According to PBEsol at r2SCAN's lattice, the Au_Si–F_i center in Si-I (C1 geometry, q = 0) (remark: the ground state's spin is unsure; further local modes may be missing) has a defect bond length d_F-Si from a single-k-point calculation in the 64-site supercell of 1.640 Å. According to RPBE at r2SCAN's lattice, the F_O–V_Si center in α-quartz SiO2 (space group No. 154) (C1 geometry, q = -1) has a F-Si bond distance at the defect site of 1.587 Å and a d(O–O) at the defect of 1.496 Å.